Calculated properties

DFT-PBEsol run on F on N's site in a stack of amorphous HfO2 between TiN(001) electrodes, in the electrode's outer plane at interface 1, at a site bonded to 5 Ti, 8.6×10¹³ per cm² (remark: one site in one model; only its sign was checked against measurements) finished: shift of the electron barrier (positive if the effective work function rises) = -0.06 eV
DFT-PBEsol run on H-substituted O site in an a-Ta2O5 stack with TiN(001) electrodes on both sides and 5.2 more O per square nanometre, 2.3 Å from the electrode's outer plane at interface 1, at a site bonded to 1 Ta + 1 Ti, 8.6×10¹³ per cm² (remark: one site in one model; the defect moves or rebonds away from this site; includes a wider rearrangement of the stack; only its sign was checked against measurements) finished: shift of the electron barrier (positive if the effective work function rises) = -0.10 eV
hybrid DFT (HSE06) run on W in place of Mo in the Mo(110)/Al2O3 (amorphous)/Mo(110) heterostructure with a surplus of 6.2 O per nm², in the electrode's outer plane at interface 1, at a site bonded to 6 Mo + 3 O, 8.9×10¹³ per cm² (remark: one site in one model; another form of the defect shifts it differently; only its sign was checked against measurements) finished: shift of the electron barrier (positive if the effective work function rises) = -0.02 eV
hybrid DFT (HSE06) run on substitutional Mg on the Hf site in an a-HfO2/a-SiO2 stack between TiN(001) electrodes with an excess of 1.7 O per nm², 2.5 Å from the electrode's outer plane at interface 1 (with the amorphous HfO2), at a site bonded to 1 N + 6 O, 8.6×10¹³ per cm² (remark: one site in one model; only its sign was checked against measurements) finished: shift of the electron barrier (positive if the effective work function rises) = 0.32 eV
hybrid DFT (HSE06) run on interstitial fluorine in an a-ZrO2 stack contacted on both sides by TiN(001) electrodes, with an O excess of 5.2 nm⁻², 2.4 Å from the electrode's outer plane at interface 1, 8.6×10¹³ per cm² (remark: one site in one model; only metastable here; includes a wider rearrangement of the stack; another form of the defect shifts it differently; only its sign was checked against measurements) finished: shift of the electron barrier (positive if the effective work function rises) = 0.21 eV
hybrid DFT (HSE06) run on La on Al's site in a stack of amorphous Al2O3 between Ru(0001) electrodes, 4.1 Å from the electrode's outer plane at interface 1, in the amorphous Al2O3, at a site bonded to 5 O, 10.5×10¹³ per cm² (remark: one site in one model; the defect moves or rebonds away from this site; run without spin; only its sign was checked against measurements) finished: shift of the electron barrier (positive if the effective work function rises) = 0.28 eV